HSE06 hybrid DFT run on ReCoB2 (Amm2, orthorhombic) (remark: without LO-TO splitting) finished: highest phonon wavenumber at q = 0 (without LO–TO splitting) = 748 1/cm
HSE06 hybrid DFT run on MgZnCuInS4 (I-4), +6.75% shear strain between [001] and [110] finished: calculated smallest valence-to-conduction band gap at the same k-point = 2.113 eV
r2SCAN meta-GGA run on Zr2CAs (P63/mmc) finished: ρph(300 K) in the ab plane = 32.25 μΩ·cm, 300 K lattice-scattering resistivity along c = 108.6 μΩ·cm, λ = 0.654, electron mean free path (EMFP) at 300 K = 3.559 nm
DFT-LDA run on Zr2TiNi (P4/mmm, tetragonal) finished: compression modulus = 134 GPa
HSE06 hybrid DFT run on TiTaMoRu3 (P3m1, trigonal) finished: DOS within ~0.2 eV of EF = 0.890 states/eV per atom
DFT (PBEsol) run on Cd4HgSeTe4 (Imm2, orthorhombic) finished: calculated E_gap = 0.18 eV
DFT (PBEsol) run on Cs2LiAlCl6 (Fm-3m, cubic) (remark: without LO-TO splitting) finished: highest phonon wavenumber at q = 0 (without LO–TO splitting) = 336 1/cm
GFN1-xTB (tight binding) run on Sn2GeSi (P3m1, trigonal) (remark: without LO-TO splitting) finished: highest phonon wavenumber at q = 0 (without LO–TO splitting) = 416 1/cm